We ran DD-RSH-CAM on Ru on Al's site in Ga7AlAs8 (F-43m) (an ordered alloy) and found that its highest stable charge is 1 e and its lowest stable charge is -2 e.
When Mn on Li's site in ferroelectric LiNbO3 (R3c) is calculated with DD-RSH-CAM (remark: the carriers may be the host's own; a charge may not be stable; a further charge may be stable; this method missed its lab check), the highest stable charge is 6 e and the lowest stable charge is -2 e.
We ran DD-RSH-CAM on a B-for-Se substitution (B_Se) in orthorhombic Sb2Se3 (Wyckoff position 4c, coordinated by 5 Sb at an average distance of 3.00 Å) (remark: a lower state may be missing) and found that its highest stable charge is 5 e.
When the N interstitial (N_i) in bixbyite La2O3 is calculated with DD-RSH-CAM (remark: a lower state may be missing; a further charge may be stable; this method missed its lab check), the highest stable charge is 3 e and the lowest stable charge is -3 e.
We ran HSE06 on an Ag-for-Al substitution (Ag_Al) in ordered Sc0.125Al0.875N (Cm) (ordered alloy, Wyckoff position 2a, coordinated by 4 N at an average distance of 1.91 Å) (remark: a charge may not be stable; the carriers may be the host's own) and found that its highest stable charge is 4 e.
We ran DD-RSH-CAM on Sr on B's site in Al7BN8 (Cm) (an ordered alloy) (remark: this method missed its lab check) and found that its highest stable charge is 2 e and its lowest stable charge is -1 e.
We ran r2SCAN+rVV10 with HSE06 band edges on a Bi-for-Zn substitution (Bi_Zn) in ZnTe (F-43m) and found that its highest stable charge is 1 e and its lowest stable charge is -1 e.
When interstitial Pt in cubic BAs (F-43m) is calculated with HSE06 (remark: a lower state may be missing; a further charge may be stable; this method missed its lab check), the highest stable charge is 1 e and the lowest stable charge is 0.00 e.
When the C interstitial (C_i) in ordered Mg0.125Zn0.875Se (F-43m) (ordered phase of the alloy) is calculated with r2SCAN with HSE06 band edges (remark: a lower state may be missing), the highest stable charge is 2 e and the lowest stable charge is -1 e.
When a Sr-for-Zn substitution (Sr_Zn) in ordered inverse spinel Zn2SnO4 (P4_122) (Wyckoff position 4c, coordinated by 4 O at an average distance of 1.99 Å) is calculated with DD-RSH-CAM, the highest stable charge is 1 e and the lowest stable charge is 0.00 e.
When the Au interstitial (Au_i) in zinc-blende CdS (F-43m) is calculated with HSE06 (remark: a lower state may be missing; this method missed its lab check), the highest stable charge is 1 e and the lowest stable charge is 0.00 e.
When a Br-for-Se substitution (Br_Se) in ordered GeSe0.25S0.75 (P-1) (ordered phase of the alloy) is calculated with HSE06 (remark: a further charge may be stable; this method missed its lab check), the highest stable charge is 1 e and the lowest stable charge is -1 e.